Simulation summary

At the r2SCAN meta-GGA level, a neutral Ti vacancy (site 2 of 2) in ZrTi3Si8 (Amm2) (36-atom cell) shows a mean outward displacement of first-shell atoms from the defect site of -0.089 Å and a largest atomic shift in the host crystal of 0.152 Å. According to MACE-MPA-0 (machine-learned potential), MnZnSe2 (P-3m1) has an elastic constant C44 of 10.64 GPa, a ν_VRH of 0.393, a longitudinal wave velocity of the polycrystalline aggregate of 3.849 km/s, an aggregate shear-wave velocity VS of 1.617 km/s and a Debye characteristic temperature from elastic data of 201.0 K.